Simulation summary

gaseous NbCl4(OiPr), name: tetrachloro(isopropoxo)niobium by ωB97X-D3(BJ) => Hirshfeld charge of the niobium atom 0.78 e, least positive chlorine partial atomic charge (Hirshfeld) -0.24 e, most positive stockholder (Hirshfeld) charge of any Cl atom -0.16 e, Hirshfeld charge on the isopropoxide ligand -0.03 e
gaseous NbCl5(C2H4)⁻, doublet, anion of: pentachloro(ethylene)niobium by ωB97X-D3(BJ) => Hirshfeld charge of the niobium atom 0.57 e, least positive chlorine partial atomic charge (Hirshfeld) -0.35 e, most positive stockholder (Hirshfeld) charge of any Cl atom -0.27 e, Hirshfeld partial charge on the coordinated ethylene -0.04 e, integrated spin density on the Nb atom (Hirshfeld partitioning) 0.77, lowest Hirshfeld atomic spin density among the Cl atoms 0.00